1. Td-WTe$_2$, isolated sheet, 1 layer thick: SevenNet-0 (machine-learned potential) (remark: doubtful: it includes the strain energy of another functional's geometry) formation energy -0.20 eV per atom